First-principles data

A surface Cu atom (bonded to 9 Cu, and to Ru of the adsorbate; 0.2 Å below the adsorbate-free surface's top heavy atom) beside the adsorbed product of the step RuCp2 → Ru(C5H5)* + C5H5* on bare Cu(111) slab (adsorbate coverage of 1.14 per nm²) was studied in r²SCAN+rVV10 (remark: the product may have lower forms), where its shortest Cu–Cu bond equals 2.38 Å, its upper end of the Cu–Cu bond-length range equals 2.66 Å and its Cu–Ru bond length to the adsorbate equals 2.35 Å.